CaCo4N4 (I4/m, No. 87) by r2SCAN → ΔHf -0.10 eV/atom